Relaxed structures from a DFT study of Ti(OiPr)4 adsorbed on chlorinated rutile TiO2(110), with 2.6 terminal Cl and 2.6 bridging Cl per nm²

They can include metastable forms and reference structures, such as a clean host or a free molecule. Learned potentials proposed many of the starting structures, and made any amorphous part.

A slab (C12Cl12H52O154Ti73), relaxed in r2SCAN+rVV10 with the first 108 atoms held:
303
Lattice="17.7045 0 0 0 12.9648 0 0 0 35" pbc="T T F"
H 0.857 6.479 5
H 3.808 6.479 5
H 6.759 6.479 5
H 9.71 6.479 5
H 12.66 6.479 5
H 15.611 6.479 5
H 0.857 12.962 5
H 3.808 12.962 5
H 6.759 12.962 5
H 9.71 12.962 5
H 12.66 12.962 5
H 15.611 12.962 5
H 2.945 4.038 5.433
H 5.896 4.038 5.433
H 8.846 4.038 5.433
H 11.797 4.038 5.433
H 14.748 4.038 5.433
H 17.698 4.038 5.433
O 2.939 6.291 5.391
O 5.889 6.291 5.391
O 8.84 6.291 5.391
O 11.791 6.291 5.391
O 14.742 6.291 5.391
O 17.692 6.291 5.391
H 2.945 10.521 5.433
H 5.896 10.521 5.433
H 8.846 10.521 5.433
H 11.797 10.521 5.433
H 14.748 10.521 5.433
H 17.699 10.521 5.433
O 2.938 12.774 5.391
O 5.889 12.773 5.391
O 8.84 12.773 5.391
O 11.791 12.773 5.391
O 14.742 12.773 5.391
O 17.692 12.774 5.391
O 0 3.241 6.001
O 2.951 3.241 6.001
O 5.902 3.241 6.001
O 8.852 3.241 6.001
O 11.803 3.241 6.001
O 14.754 3.241 6.001
O 0 9.724 6.001
O 2.951 9.724 6.001
O 5.901 9.724 6.001
O 8.852 9.724 6.001
O 11.803 9.724 6.001
O 14.754 9.724 6.001
Ti 0 0 7.27
Ti 2.951 0 7.27
Ti 5.902 0 7.27
Ti 8.852 0 7.27
Ti 11.803 0 7.27
Ti 14.754 0 7.27
O 1.475 1.269 7.27
O 4.426 1.269 7.27
O 7.377 1.269 7.27
O 10.328 1.269 7.27
O 13.278 1.269 7.27
O 16.229 1.269 7.27
Ti 1.475 3.241 7.27
Ti 4.426 3.241 7.27
Ti 7.377 3.241 7.27
Ti 10.328 3.241 7.27
Ti 13.278 3.241 7.27
Ti 16.229 3.241 7.27
O 1.475 5.214 7.27
O 4.426 5.214 7.27
O 7.377 5.214 7.27
O 10.328 5.214 7.27
O 13.278 5.214 7.27
O 16.229 5.214 7.27
Ti 0 6.482 7.27
Ti 2.951 6.482 7.27
Ti 5.902 6.482 7.27
Ti 8.852 6.482 7.27
Ti 11.803 6.482 7.27
Ti 14.754 6.482 7.27
O 1.475 7.751 7.27
O 4.426 7.751 7.27
O 7.377 7.751 7.27
O 10.328 7.751 7.27
O 13.278 7.751 7.27
O 16.229 7.751 7.27
Ti 1.475 9.724 7.27
Ti 4.426 9.724 7.27
Ti 7.377 9.724 7.27
Ti 10.328 9.724 7.27
Ti 13.278 9.724 7.27
Ti 16.229 9.724 7.27
O 1.475 11.696 7.27
O 4.426 11.696 7.27
O 7.377 11.696 7.27
O 10.328 11.696 7.27
O 13.278 11.696 7.27
O 16.229 11.696 7.27
O 0 3.241 8.538
O 2.951 3.241 8.538
O 5.902 3.241 8.538
O 8.852 3.241 8.538
O 11.803 3.241 8.538
O 14.754 3.241 8.538
O 0 9.724 8.538
O 2.951 9.724 8.538
O 5.901 9.724 8.538
O 8.852 9.724 8.538
O 11.803 9.724 8.538
O 14.754 9.724 8.538
O 0.009 6.457 9.277
O 2.966 6.464 9.283
O 5.898 6.466 9.27
O 8.883 6.463 9.265
O 11.831 6.459 9.301
O 14.738 6.455 9.295
O 0.01 12.946 9.271
O 2.986 12.944 9.293
O 5.893 12.939 9.297
O 8.862 12.94 9.276
O 11.833 12.948 9.294
O 14.746 12.948 9.29
Ti 7.385 6.46 10.351
Ti 16.174 6.466 10.437
Ti 7.33 12.946 10.441
Ti 16.197 12.941 10.405
O 1.475 1.966 10.53
O 4.436 1.966 10.546
O 7.387 1.965 10.525
O 10.335 1.965 10.525
O 16.233 1.962 10.535
Ti 0.014 3.231 10.545
Ti 11.808 3.234 10.515
O 1.468 4.49 10.539
O 4.438 4.497 10.529
O 7.387 4.502 10.528
O 10.335 4.494 10.545
O 16.236 4.487 10.548
Ti 1.51 6.475 10.493
Ti 10.445 6.461 10.497
O 1.489 8.438 10.521
O 4.444 8.443 10.54
O 7.381 8.437 10.525
O 10.32 8.441 10.536
O 13.284 8.44 10.536
O 16.237 8.439 10.52
Ti 2.956 9.724 10.528
Ti 14.758 9.713 10.544
O 1.488 10.97 10.536
O 10.319 10.965 10.546
O 13.282 10.969 10.544
O 16.237 10.974 10.539
Ti 1.576 12.944 10.46
Ti 10.401 12.954 10.469
O 13.29 1.967 10.553
Ti 2.963 3.216 10.592
Ti 5.906 3.231 10.558
Ti 8.85 3.218 10.628
Ti 14.756 3.213 10.578
O 13.292 4.484 10.57
Ti 4.347 6.457 10.591
Ti 0.001 9.701 10.636
Ti 5.907 9.695 10.567
Ti 8.871 9.715 10.551
Ti 11.818 9.7 10.595
O 4.444 10.962 10.573
O 7.387 10.964 10.551
Ti 13.307 6.47 10.722
Ti 13.247 12.939 10.706
Ti 4.455 12.953 10.737
O 0.002 0.001 11.76
O 0.017 6.463 11.775
O 2.954 6.463 11.809
O 5.926 6.474 11.79
O 8.83 6.482 11.775
O 11.794 6.467 11.846
O 14.793 6.47 11.838
O 2.939 12.945 11.835
O 8.868 12.95 11.779
O 11.787 12.944 11.826
O 5.944 12.955 11.843
O 14.772 12.949 11.851
O 2.977 3.241 12.502
O 5.91 3.245 12.501
O 8.845 3.222 12.543
O 11.794 3.217 12.499
O 0.015 9.686 12.53
O 2.948 9.696 12.504
O 11.816 9.694 12.509
O 14.745 9.704 12.486
O 0 3.223 12.562
O 14.78 3.212 12.583
O 5.94 9.695 12.582
O 8.846 9.693 12.579
Ti 8.874 0 13.544
Ti 0.022 6.476 13.547
Ti 8.853 6.479 13.541
Ti 0.011 12.942 13.518
Ti 5.898 6.502 13.575
Ti 16.261 3.236 13.679
Ti 7.402 9.736 13.694
Ti 14.759 0.019 13.814
O 1.46 1.246 13.805
O 7.439 1.249 13.826
O 16.261 1.247 13.848
Ti 7.248 3.242 13.819
Ti 10.385 3.231 13.75
O 10.281 5.205 13.786
O 16.285 5.188 13.827
O 1.461 7.715 13.848
O 4.444 7.726 13.841
O 10.307 7.719 13.838
O 16.288 7.719 13.79
Ti 1.541 9.708 13.805
Ti 16.113 9.733 13.77
O 1.435 11.682 13.793
O 16.274 11.685 13.776
O 4.427 1.22 13.855
O 10.317 1.227 13.872
O 13.275 1.237 13.874
Ti 1.653 3.226 13.854
Ti 13.155 3.227 13.9
O 1.479 5.214 13.852
O 4.471 5.242 13.891
O 7.373 5.242 13.868
O 13.296 5.201 13.853
O 7.381 7.72 13.892
O 13.277 7.689 13.872
Ti 4.306 9.742 13.883
Ti 10.506 9.699 13.872
Ti 13.316 9.661 13.949
O 4.452 11.687 13.865
O 7.425 11.675 13.863
O 10.315 11.682 13.872
O 13.266 11.707 13.895
Ti 5.927 0.007 14.014
Ti 4.457 3.221 13.964
Ti 11.792 6.441 14.025
Ti 14.793 6.47 13.981
Ti 2.932 12.959 14.015
Ti 2.962 6.46 14.075
Ti 11.812 12.887 14.156
O 2.985 3.225 15.034
O 5.916 3.209 15.025
O 11.755 3.241 14.987
O 2.92 9.717 14.995
O 14.782 9.694 14.989
O 11.848 9.723 15.051
Cl 0.057 3.215 15.642
Cl -0.002 9.707 15.647
Cl 14.702 3.219 15.652
Cl 8.844 3.333 15.655
Cl 5.849 9.641 15.661
Cl 8.913 9.672 15.663
H 10.639 1.61 15.992
H 9.115 12.542 15.971
O 11.783 12.885 16.05
Cl 6.043 0.071 16.234
Cl 11.621 6.392 16.245
Cl 14.991 6.504 16.205
Cl 14.903 12.839 16.195
Cl 2.728 12.917 16.225
Cl 2.936 6.503 16.29
C 10.767 0.804 16.697
C 9.452 0.089 16.878
H 15.408 8.991 17.15
H 8.689 0.818 17.151
Ti 12.955 11.712 17.601
H 9.509 12.284 17.642
O 13.943 10.265 17.671
H 12.251 1.907 17.799
H 10.5 8.71 17.793
C 11.276 1.449 17.963
H 16.423 11.102 18.032
C 15.036 9.448 18.07
H 10.572 2.248 18.211
O 11.381 11.147 18.224
H 14.668 2.132 18.419
H 13.772 7.758 18.523
C 16.131 10.289 18.696
H 11.33 0.763 18.807
C 10.775 8.901 18.83
H 17.01 9.668 18.88
O 13.581 12.738 18.897
C 14.541 8.361 19.004
H 11.804 8.573 18.975
H 9.591 10.673 19.034
C 10.643 10.375 19.155
H 15.37 7.704 19.274
H 15.576 12.956 19.268
C 14.575 1.873 19.474
H 10.125 8.311 19.479
H 15.798 10.703 19.65
C 14.623 0.367 19.659
H 13.637 2.277 19.858
H 14.135 8.802 19.919
H 15.401 2.337 20.016
C 11.096 10.715 20.564
H 12.141 10.426 20.698
H 11.009 11.786 20.752
C 14.461 12.917 21.11
H 14.47 11.831 21.208
H 10.49 10.181 21.298
H 13.513 0.326 21.503
H 15.274 0.361 21.712

A slab (C12Cl12H52O154Ti73), relaxed in r2SCAN+rVV10 with the first 108 atoms held:
303
Lattice="17.7045 0 0 0 12.9648 0 0 0 35" pbc="T T F"
H 0.857 6.479 5
H 3.808 6.479 5
H 6.759 6.479 5
H 9.71 6.479 5
H 12.66 6.479 5
H 15.611 6.479 5
H 0.857 12.962 5
H 3.808 12.962 5
H 6.759 12.962 5
H 9.71 12.962 5
H 12.66 12.962 5
H 15.611 12.962 5
H 2.945 4.038 5.433
H 5.896 4.038 5.433
H 8.846 4.038 5.433
H 11.797 4.038 5.433
H 14.748 4.038 5.433
H 17.698 4.038 5.433
O 2.939 6.291 5.391
O 5.889 6.291 5.391
O 8.84 6.291 5.391
O 11.791 6.291 5.391
O 14.742 6.291 5.391
O 17.692 6.291 5.391
H 2.945 10.521 5.433
H 5.896 10.521 5.433
H 8.846 10.521 5.433
H 11.797 10.521 5.433
H 14.748 10.521 5.433
H 17.699 10.521 5.433
O 2.938 12.774 5.391
O 5.889 12.773 5.391
O 8.84 12.773 5.391
O 11.791 12.773 5.391
O 14.742 12.773 5.391
O 17.692 12.774 5.391
O 0 3.241 6.001
O 2.951 3.241 6.001
O 5.902 3.241 6.001
O 8.852 3.241 6.001
O 11.803 3.241 6.001
O 14.754 3.241 6.001
O 0 9.724 6.001
O 2.951 9.724 6.001
O 5.901 9.724 6.001
O 8.852 9.724 6.001
O 11.803 9.724 6.001
O 14.754 9.724 6.001
Ti 0 0 7.27
Ti 2.951 0 7.27
Ti 5.902 0 7.27
Ti 8.852 0 7.27
Ti 11.803 0 7.27
Ti 14.754 0 7.27
O 1.475 1.269 7.27
O 4.426 1.269 7.27
O 7.377 1.269 7.27
O 10.328 1.269 7.27
O 13.278 1.269 7.27
O 16.229 1.269 7.27
Ti 1.475 3.241 7.27
Ti 4.426 3.241 7.27
Ti 7.377 3.241 7.27
Ti 10.328 3.241 7.27
Ti 13.278 3.241 7.27
Ti 16.229 3.241 7.27
O 1.475 5.214 7.27
O 4.426 5.214 7.27
O 7.377 5.214 7.27
O 10.328 5.214 7.27
O 13.278 5.214 7.27
O 16.229 5.214 7.27
Ti 0 6.482 7.27
Ti 2.951 6.482 7.27
Ti 5.902 6.482 7.27
Ti 8.852 6.482 7.27
Ti 11.803 6.482 7.27
Ti 14.754 6.482 7.27
O 1.475 7.751 7.27
O 4.426 7.751 7.27
O 7.377 7.751 7.27
O 10.328 7.751 7.27
O 13.278 7.751 7.27
O 16.229 7.751 7.27
Ti 1.475 9.724 7.27
Ti 4.426 9.724 7.27
Ti 7.377 9.724 7.27
Ti 10.328 9.724 7.27
Ti 13.278 9.724 7.27
Ti 16.229 9.724 7.27
O 1.475 11.696 7.27
O 4.426 11.696 7.27
O 7.377 11.696 7.27
O 10.328 11.696 7.27
O 13.278 11.696 7.27
O 16.229 11.696 7.27
O 0 3.241 8.538
O 2.951 3.241 8.538
O 5.902 3.241 8.538
O 8.852 3.241 8.538
O 11.803 3.241 8.538
O 14.754 3.241 8.538
O 0 9.724 8.538
O 2.951 9.724 8.538
O 5.901 9.724 8.538
O 8.852 9.724 8.538
O 11.803 9.724 8.538
O 14.754 9.724 8.538
O 0.009 6.457 9.277
O 2.966 6.464 9.283
O 5.898 6.467 9.27
O 8.883 6.463 9.265
O 11.83 6.459 9.301
O 14.738 6.455 9.295
O 0.01 12.946 9.271
O 2.985 12.944 9.293
O 5.892 12.938 9.297
O 8.862 12.94 9.276
O 11.832 12.948 9.294
O 14.745 12.948 9.29
Ti 7.385 6.461 10.351
Ti 16.174 6.466 10.437
Ti 7.33 12.946 10.441
Ti 16.195 12.941 10.406
O 1.475 1.966 10.53
O 4.436 1.966 10.546
O 7.386 1.965 10.524
O 10.334 1.965 10.525
O 16.232 1.962 10.534
Ti 0.013 3.231 10.544
Ti 11.808 3.234 10.514
O 1.468 4.49 10.539
O 4.438 4.497 10.529
O 7.386 4.503 10.528
O 10.335 4.493 10.545
O 16.236 4.487 10.549
Ti 1.509 6.474 10.494
Ti 10.445 6.461 10.496
O 1.489 8.438 10.521
O 4.444 8.443 10.54
O 7.381 8.437 10.525
O 10.32 8.44 10.536
O 13.283 8.44 10.536
O 16.237 8.439 10.52
Ti 2.955 9.723 10.528
Ti 14.758 9.713 10.543
O 1.487 10.97 10.536
O 10.318 10.965 10.546
O 13.281 10.969 10.545
O 16.237 10.974 10.539
Ti 1.575 12.943 10.46
Ti 10.4 12.954 10.469
O 13.29 1.967 10.553
Ti 2.962 3.215 10.592
Ti 5.906 3.231 10.558
Ti 8.85 3.218 10.627
Ti 14.756 3.212 10.579
O 13.291 4.483 10.569
Ti 4.346 6.457 10.591
Ti 0 9.7 10.636
Ti 5.907 9.695 10.567
Ti 8.871 9.714 10.551
Ti 11.818 9.699 10.595
O 4.444 10.962 10.573
O 7.386 10.964 10.551
Ti 13.307 6.469 10.721
Ti 13.249 12.939 10.707
Ti 4.455 12.953 10.737
O 0.002 0.001 11.76
O 0.016 6.463 11.775
O 2.953 6.462 11.809
O 5.925 6.474 11.789
O 8.829 6.483 11.774
O 11.794 6.467 11.845
O 14.792 6.47 11.838
O 2.938 12.945 11.835
O 8.866 12.95 11.779
O 11.787 12.944 11.828
O 5.944 12.955 11.843
O 14.772 12.949 11.852
O 2.977 3.241 12.502
O 5.909 3.244 12.501
O 8.844 3.222 12.542
O 11.795 3.217 12.498
O 0.014 9.685 12.53
O 2.947 9.696 12.504
O 11.815 9.693 12.509
O 14.744 9.704 12.486
O -0.001 3.221 12.562
O 14.78 3.211 12.583
O 5.939 9.695 12.582
O 8.845 9.691 12.579
Ti 8.873 0 13.543
Ti 0.021 6.476 13.547
Ti 8.853 6.479 13.54
Ti 0.01 12.942 13.518
Ti 5.897 6.502 13.575
Ti 10.385 3.232 13.747
Ti 16.261 3.235 13.679
Ti 7.401 9.736 13.694
Ti 14.76 0.017 13.82
O 1.46 1.246 13.805
O 7.437 1.249 13.828
Ti 7.248 3.242 13.819
O 10.28 5.205 13.782
O 16.284 5.188 13.826
O 1.46 7.715 13.849
O 4.443 7.726 13.841
O 10.307 7.718 13.839
O 16.287 7.719 13.79
Ti 1.54 9.708 13.806
Ti 16.113 9.731 13.77
O 1.434 11.682 13.793
O 16.273 11.685 13.777
O 4.426 1.219 13.855
O 10.315 1.227 13.867
O 13.275 1.237 13.873
O 16.26 1.246 13.85
Ti 1.653 3.225 13.853
Ti 13.155 3.226 13.901
O 1.478 5.213 13.852
O 4.471 5.241 13.891
O 7.372 5.243 13.867
O 13.297 5.2 13.851
O 7.381 7.72 13.892
O 13.276 7.689 13.872
Ti 4.305 9.742 13.883
Ti 10.506 9.698 13.871
Ti 13.315 9.66 13.948
O 4.451 11.687 13.864
O 7.424 11.675 13.863
O 10.313 11.681 13.868
O 13.265 11.706 13.893
Ti 5.926 0.006 14.014
Ti 4.456 3.221 13.964
Ti 11.792 6.439 14.023
Ti 14.792 6.469 13.98
Ti 2.931 12.959 14.015
Ti 2.962 6.46 14.076
Ti 11.811 12.887 14.147
O 2.985 3.225 15.034
O 5.916 3.209 15.026
O 11.753 3.241 14.986
O 2.919 9.717 14.996
O 14.781 9.694 14.988
O 11.847 9.724 15.051
Cl 0.057 3.215 15.642
Cl 17.701 9.707 15.648
Cl 14.701 3.216 15.653
Cl 8.844 3.339 15.653
Cl 5.848 9.64 15.661
Cl 8.912 9.671 15.664
H 10.635 1.613 15.98
H 9.125 12.517 15.965
O 11.775 12.888 16.043
Cl 6.04 0.069 16.234
Cl 11.622 6.382 16.243
Cl 14.991 6.501 16.204
Cl 14.893 12.836 16.198
Cl 2.727 12.916 16.225
Cl 2.936 6.503 16.29
C 10.758 0.808 16.686
C 9.439 0.098 16.861
H 8.67 0.835 17.091
H 15.387 8.982 17.148
Ti 12.919 11.698 17.585
O 13.917 10.258 17.655
H 9.475 12.32 17.653
H 12.235 1.911 17.798
H 10.554 8.658 17.77
C 11.258 1.454 17.955
H 16.395 11.097 18.032
C 15.008 9.441 18.064
H 10.552 2.253 18.197
O 11.343 11.124 18.188
H 14.614 2.133 18.503
H 13.734 7.759 18.513
C 16.099 10.284 18.696
H 11.305 0.768 18.799
C 10.748 8.88 18.818
H 16.976 9.663 18.886
H 9.516 10.629 18.898
O 13.531 12.72 18.891
C 14.503 8.359 18.997
H 11.768 8.576 19.049
C 10.565 10.36 19.091
H 15.328 7.698 19.272
H 15.514 12.94 19.315
H 10.061 8.296 19.433
C 14.497 1.844 19.548
H 15.76 10.699 19.647
C 14.551 0.334 19.693
H 13.547 2.233 19.92
H 14.095 8.803 19.909
H 15.307 2.298 20.122
C 10.923 10.747 20.516
H 11.965 10.491 20.72
H 10.797 11.82 20.67
C 14.356 12.844 21.128
H 10.288 10.216 21.226
H 14.37 11.755 21.196
H 13.397 0.235 21.508
H 15.152 0.276 21.761

A slab (C12Cl12H52O154Ti73), relaxed in r2SCAN+rVV10 with the first 108 atoms held:
303
Lattice="17.7045 0 0 0 12.9648 0 0 0 35" pbc="T T F"
H 0.857 6.479 5
H 3.808 6.479 5
H 6.759 6.479 5
H 9.71 6.479 5
H 12.66 6.479 5
H 15.611 6.479 5
H 0.857 12.962 5
H 3.808 12.962 5
H 6.759 12.962 5
H 9.71 12.962 5
H 12.66 12.962 5
H 15.611 12.962 5
H 2.945 4.038 5.433
H 5.896 4.038 5.433
H 8.846 4.038 5.433
H 11.797 4.038 5.433
H 14.748 4.038 5.433
H 17.698 4.038 5.433
O 2.939 6.291 5.391
O 5.889 6.291 5.391
O 8.84 6.291 5.391
O 11.791 6.291 5.391
O 14.742 6.291 5.391
O 17.692 6.291 5.391
H 2.945 10.521 5.433
H 5.896 10.521 5.433
H 8.846 10.521 5.433
H 11.797 10.521 5.433
H 14.748 10.521 5.433
H 17.699 10.521 5.433
O 2.938 12.774 5.391
O 5.889 12.773 5.391
O 8.84 12.773 5.391
O 11.791 12.773 5.391
O 14.742 12.773 5.391
O 17.692 12.774 5.391
O 0 3.241 6.001
O 2.951 3.241 6.001
O 5.902 3.241 6.001
O 8.852 3.241 6.001
O 11.803 3.241 6.001
O 14.754 3.241 6.001
O 0 9.724 6.001
O 2.951 9.724 6.001
O 5.901 9.724 6.001
O 8.852 9.724 6.001
O 11.803 9.724 6.001
O 14.754 9.724 6.001
Ti 0 0 7.27
Ti 2.951 0 7.27
Ti 5.902 0 7.27
Ti 8.852 0 7.27
Ti 11.803 0 7.27
Ti 14.754 0 7.27
O 1.475 1.269 7.27
O 4.426 1.269 7.27
O 7.377 1.269 7.27
O 10.328 1.269 7.27
O 13.278 1.269 7.27
O 16.229 1.269 7.27
Ti 1.475 3.241 7.27
Ti 4.426 3.241 7.27
Ti 7.377 3.241 7.27
Ti 10.328 3.241 7.27
Ti 13.278 3.241 7.27
Ti 16.229 3.241 7.27
O 1.475 5.214 7.27
O 4.426 5.214 7.27
O 7.377 5.214 7.27
O 10.328 5.214 7.27
O 13.278 5.214 7.27
O 16.229 5.214 7.27
Ti 0 6.482 7.27
Ti 2.951 6.482 7.27
Ti 5.902 6.482 7.27
Ti 8.852 6.482 7.27
Ti 11.803 6.482 7.27
Ti 14.754 6.482 7.27
O 1.475 7.751 7.27
O 4.426 7.751 7.27
O 7.377 7.751 7.27
O 10.328 7.751 7.27
O 13.278 7.751 7.27
O 16.229 7.751 7.27
Ti 1.475 9.724 7.27
Ti 4.426 9.724 7.27
Ti 7.377 9.724 7.27
Ti 10.328 9.724 7.27
Ti 13.278 9.724 7.27
Ti 16.229 9.724 7.27
O 1.475 11.696 7.27
O 4.426 11.696 7.27
O 7.377 11.696 7.27
O 10.328 11.696 7.27
O 13.278 11.696 7.27
O 16.229 11.696 7.27
O 0 3.241 8.538
O 2.951 3.241 8.538
O 5.902 3.241 8.538
O 8.852 3.241 8.538
O 11.803 3.241 8.538
O 14.754 3.241 8.538
O 0 9.724 8.538
O 2.951 9.724 8.538
O 5.901 9.724 8.538
O 8.852 9.724 8.538
O 11.803 9.724 8.538
O 14.754 9.724 8.538
O 0.01 6.461 9.278
O 2.965 6.466 9.285
O 5.898 6.468 9.272
O 8.882 6.468 9.266
O 11.831 6.464 9.302
O 14.737 6.458 9.296
O 2.973 12.946 9.304
O 5.885 12.941 9.294
O 8.865 12.944 9.277
O 0.025 12.951 9.277
O 11.821 12.95 9.288
O 14.756 12.952 9.282
Ti 7.386 6.462 10.354
Ti 16.167 6.47 10.443
Ti 16.238 12.944 10.38
Ti 7.318 12.952 10.444
Ti 10.363 0 10.488
O 1.471 1.963 10.545
O 4.435 1.964 10.548
O 7.387 1.963 10.529
O 10.334 1.961 10.535
O 13.293 1.963 10.544
O 16.234 1.958 10.535
Ti 11.806 3.244 10.529
O 1.468 4.489 10.54
O 4.436 4.496 10.53
O 7.383 4.502 10.523
O 10.337 4.493 10.538
O 16.237 4.486 10.543
Ti 1.504 6.482 10.49
Ti 10.446 6.467 10.497
O 1.483 8.442 10.532
O 4.442 8.444 10.543
O 7.381 8.439 10.526
O 10.322 8.446 10.54
O 13.285 8.446 10.546
O 16.239 8.444 10.529
Ti 2.954 9.726 10.534
O 1.486 10.975 10.542
O 7.385 10.968 10.543
O 10.319 10.972 10.542
O 13.287 10.979 10.53
O 16.236 10.983 10.53
Ti 1.584 12.949 10.501
Ti 0.015 3.241 10.553
Ti 2.963 3.217 10.597
Ti 5.908 3.232 10.559
Ti 14.757 3.21 10.569
O 13.292 4.483 10.571
Ti 4.345 6.455 10.595
Ti 5.907 9.691 10.568
Ti 8.868 9.723 10.551
Ti 11.816 9.7 10.596
Ti 14.761 9.714 10.558
O 4.442 10.964 10.572
Ti 13.208 12.938 10.605
Ti 8.851 3.229 10.653
Ti 13.307 6.471 10.731
Ti -0.001 9.709 10.652
Ti 4.459 12.952 10.721
O 0.015 6.454 11.776
O 2.954 6.463 11.81
O 5.926 6.471 11.795
O 8.829 6.471 11.777
O 11.79 6.464 11.845
O 14.795 6.47 11.835
O 2.943 12.946 11.845
O 8.865 12.939 11.775
O 11.807 12.947 11.815
O 17.684 12.95 11.805
O 5.946 12.952 11.83
O 14.773 12.953 11.815
O 2.974 3.241 12.505
O 8.847 3.249 12.544
O 11.787 3.228 12.502
O 5.915 3.254 12.502
O 0.001 9.721 12.541
O 2.939 9.706 12.505
O 11.825 9.722 12.503
O 14.758 9.73 12.494
O 14.785 3.221 12.575
O 17.697 3.223 12.568
O 5.939 9.696 12.58
O 8.839 9.697 12.57
Ti 0.019 6.469 13.548
Ti 8.859 6.471 13.545
Ti 8.87 12.954 13.546
Ti 14.753 0.021 13.618
Ti 5.896 6.504 13.581
Ti 0.002 12.946 13.587
Ti 16.253 3.245 13.69
Ti 7.404 9.725 13.698
O 1.45 1.249 13.818
O 4.447 1.227 13.839
O 7.439 1.25 13.794
O 10.302 1.244 13.829
O 13.296 1.252 13.848
Ti 10.384 3.225 13.818
Ti 7.255 3.25 13.823
O 10.275 5.211 13.821
O 16.277 5.197 13.846
O 1.459 7.717 13.838
O 4.446 7.73 13.838
O 10.3 7.731 13.821
O 16.288 7.724 13.781
Ti 1.531 9.716 13.829
Ti 16.112 9.727 13.811
O 1.428 11.688 13.83
O 7.426 11.677 13.849
O 10.329 11.7 13.847
O 16.235 1.248 13.886
Ti 1.651 3.226 13.861
Ti 13.153 3.272 13.869
O 1.48 5.215 13.853
O 4.471 5.245 13.894
O 7.376 5.243 13.894
O 13.296 5.216 13.864
O 7.382 7.723 13.895
O 13.277 7.703 13.858
Ti 10.504 9.714 13.864
Ti 4.306 9.751 13.871
O 4.463 11.691 13.856
O 13.316 11.728 13.913
O 16.224 11.713 13.883
Ti 2.948 0 13.991
Ti 5.94 0.015 14.022
Ti 4.461 3.227 13.964
Ti 11.789 6.475 14.041
Ti 14.789 6.501 14.02
Ti 13.311 9.705 13.956
Ti 2.958 6.47 14.069
Ti 11.813 12.954 14.064
O 2.988 3.22 15.037
O 5.919 3.211 15.026
O 11.771 3.242 14.993
O 2.924 9.722 14.996
O 11.839 9.707 15.034
O 14.772 9.664 15.008
Cl 0.058 3.232 15.647
Cl 14.697 3.214 15.631
Cl 8.854 3.211 15.67
Cl 5.841 9.65 15.661
Cl 8.915 9.718 15.652
Cl 17.7 9.658 15.652
H 15.197 0.103 16.104
Cl 6.136 0.089 16.234
Cl 11.62 6.448 16.246
Cl 14.981 6.583 16.229
Cl 2.85 12.962 16.187
Cl 11.729 0.068 16.277
Cl 2.929 6.514 16.288
H 15.226 10.698 16.98
O 16.972 12.675 17.028
C 15.569 12.827 17.133
H 2.086 2.406 17.448
H 2.951 9.869 17.367
H 13.824 11.618 17.543
C 14.911 11.538 17.595
H 15.782 1.919 17.766
C 15.207 1.033 18.035
H 14.144 1.267 17.963
O 1.507 11.053 18.146
C 2.576 10.157 18.359
Ti 0.461 12.472 18.45
C 2.03 2.245 18.533
H 1.245 8.464 18.493
H 4.005 1.379 18.613
H 15.198 11.343 18.63
H 4.039 11.728 18.594
O 1.385 1.005 18.75
H 0.184 3.34 18.767
H 3.962 3.124 18.902
H 1.644 4.328 18.93
H 15.438 0.768 19.069
C 3.441 2.183 19.088
C 2.05 8.921 19.07
C 3.689 10.845 19.13
C 1.203 3.355 19.157
H 2.847 8.185 19.195
H 4.534 10.167 19.267
O 17.235 12.13 19.942
H 1.663 9.192 20.055
H 3.329 11.156 20.115
H 3.416 2.004 20.166
H 1.161 3.235 20.242
H 15.402 10.888 21.345
C 17.108 12.21 21.348
H 14.991 12.611 21.307
H 16.873 1.385 21.405
H 0.846 0.842 21.526
C 15.677 11.871 21.726
C 17.527 0.622 21.833
H 0.075 11.455 21.781
H 15.559 11.869 22.811
H 17.465 0.68 22.921

The free adsorbate (C12H28O4Ti), relaxed in r2SCAN+rVV10:
45
C12H28O4Ti
Ti 0.135 0.127 -0.678
C -2.333 -2.269 0.177
C -1.89 -1.227 1.191
C -1.066 -1.833 2.315
O -1.14 -0.215 0.549
H -2.909 -1.803 -0.623
H -1.458 -2.752 -0.265
H -2.952 -3.033 0.652
H -2.777 -0.74 1.619
H -0.176 -2.314 1.901
H -0.749 -1.061 3.017
H -1.644 -2.583 2.858
C 2.992 -1.735 0.098
C 2.093 -2.231 -1.022
C 1.633 -3.662 -0.801
O 0.958 -1.403 -1.154
H 3.288 -0.7 -0.078
H 2.459 -1.783 1.052
H 3.891 -2.35 0.174
H 2.644 -2.178 -1.972
H 0.967 -3.976 -1.604
H 2.488 -4.341 -0.77
H 1.095 -3.741 0.146
C 1.284 1.53 2.426
C 1.864 2.012 1.107
C 1.631 3.497 0.885
O 1.31 1.287 0.034
H 1.729 2.071 3.264
H 0.203 1.689 2.439
H 1.473 0.464 2.561
H 2.947 1.817 1.101
H 0.561 3.714 0.902
H 2.03 3.804 -0.082
H 2.118 4.085 1.666
C -1.477 3.028 -1.625
C -1.646 1.777 -2.474
C -3.023 1.154 -2.304
O -0.652 0.826 -2.156
H -2.195 3.797 -1.918
H -0.47 3.43 -1.734
H -1.643 2.788 -0.571
H -1.5 2.042 -3.53
H -3.806 1.855 -2.603
H -3.11 0.254 -2.913
H -3.178 0.883 -1.257
